Fe2Ni3 [C2/m]; GGA-PBEsol; density of electronic states g(E) within roughly 0.2 eV on either side of the Fermi level 1.000 states/eV per atom; near-E_F spin polarization -66.94 %; maximum spin magnetic moment on a single atom 2.608 μB
rock-salt BaTe [Fm-3m], (110) surface, 14.7 Å film; GGA-PBE (remark: doubtful: it includes the strain energy of another functional's geometry); γ_surf 0.57 J/m²
LaCeCl6 [P-6], neutral Kr interstitial, 24-atom cell; GGA-PBEsol; largest displacement of a host atom 0.334 angstrom
KRbZrF6 [P-3m1]; GGA-PBEsol; ΔH_f -3.41 eV per atom
Hf8C5 [R-3m], neutral vacancy on the carbon sublattice (VC) (site 1 of 3), 26 atoms per supercell; GGA-PBEsol; avg. 1NN radial relaxation around the defect (+ outward, − inward) 0.054 angstrom; largest displacement of a host atom 0.067 angstrom
In2SeS [R3m], freestanding sheet, 3-layer slab; r2SCAN+D4; CBM effective mass 0.19 m_0
SrAl4 [I4/mmm]; PBEsol+D3(BJ); density of electronic states g(E) within roughly 0.4 eV on either side of the Fermi level 0.294 states/eV per atom
Au3In [Pmmn], (100) slab, 4.8 Å thick layer; GGA-PBE; density of electronic states g(E) within roughly 0.2 eV on either side of the Fermi level 0.377 states/eV per atom
La4InSnGe4 [P4/m], neutral Sn-on-Ge antisite, 30-atom cell; r2SCAN+SOC; density of electronic states g(E) within roughly 0.4 eV on either side of the Fermi level 0.438 states/eV per atom
PbHCl [P6_3/mmc], (11-20) slab, 3.9 Å thick layer; GGA-PBEsol; extent of the slab's atomic coordinates along the surface normal 1.714 angstrom; min. internuclear distance 1.939 angstrom
InAl5Sb6 [C222], neutral vacancy on the aluminum sublattice (VAl) (site 2 of 3), 24 atoms per supercell; GGA-PBEsol (remark: doubtful); total magnetic moment per cell 0.254 μB; maximum spin magnetic moment on a single atom 0.020 μB
Au2S3 [Fdd2], (010) slab, 10.8 Å thick layer; PBE+D4; E_vac − E_VBM 5.19 eV
Ba3SrF4I4, freestanding sheet; PBE0@PBE; theoretical band gap E_g 6.06 eV
Cu3Sn [P6_3/mmc], (0001) slab, 4.3 Å thick layer; r2SCAN+D3(BJ); electron work function 4.43 eV
NaLaTi2O6 [Amm2]; SCAN; theoretical band gap E_g 2.52 eV
FeNiB2 [P2_1/m], neutral vacancy on the boron sublattice (VB) (site 2 of 2), 32 atoms per supercell; GGA-PBEsol; avg. 1NN radial relaxation around the defect (+ outward, − inward) -0.017 angstrom; largest displacement of a host atom 0.090 angstrom
Ni2Cu3 [R-3m], (10-11) slab, 6.4 Å thick layer; r²SCAN; electron work function 4.69 eV
Ta2AsP [Amm2]; GGA-PBE (remark: doubtful: it includes the strain energy of another functional's geometry); mixing enthalpy with respect to P63/mmc TaAs and P63/mmc TaP 6.787 meV per atom
Mg2MnSe3 [C2/m], chlorine-for-selenium substitution (ClSe) (site 2 of 2), 1 out of 18; GGA-PBEsol; unit-cell edge length a 6.622 angstrom; lattice constant b 11.44 angstrom; lattice parameter c 3.828 angstrom; average distance from the dopant site to its 6 nearest neighbors 2.810 angstrom; atomic volume change ΔΩ/Ω_0 0.096 %
LiGa3 [Pm-3m], (111) slab, 4.6 Å thick layer; GGA-PBEsol; γ_surf 0.60 J/m²
BiSb3S3Te3, magnesium-for-antimony substitution (MgSb) (site 2 of 3) in a sheet, 1 out of 6; LAK (remark: doubtful); electron work function 5.48 eV
SnGeSeTe [R3m], (11-20) slab, 8.5 Å thick layer; GGA-PBE; E_vac − E_VBM 4.77 eV
D019 Ti3In [P6_3/mmc], (0001) slab, 9.5 Å thick layer; revPBE; electron work function 3.75 eV
ZrN [I4/mmm]; r²SCAN; density of electronic states g(E) within roughly 0.4 eV on either side of the Fermi level 0.323 states/eV per atom